DFT results

formula  symmetry  functional  ΔHf [eV per atom]
orthorhombic YZrGa3  Cmcm  DFT-r2SCAN  -0.73
monoclinic TiNb2C2  C2/c  DFT-r2SCAN  -0.70
BaCr2As2  I4/mmm  DFT-r2SCAN  -0.74
CsK2PrSb2O6  P-3  r2SCAN+rVV10  -2.14
FeWO4Cl  P4/nmm  r2SCAN+U+rVV10  -1.81
tetragonal Cr3GeN  P-421m  DFT-r2SCAN  -0.32
rhombohedral CaNbF6  R-3m  DFT-r2SCAN  -3.64
orthorhombic Y4Ni2Zn3  Cmmm  DFT-r2SCAN  -0.38
monoclinic BaBS3  P21/c  DFT-r2SCAN  -1.28
PtSi3P2  P1  DFT-r2SCAN  -0.46
monoclinic RbSi2O4(OH)  C2/m  DFT-r2SCAN  -2.58
orthorhombic ordered In1.5Al0.5F3  Immm  DFT-r2SCAN  -2.59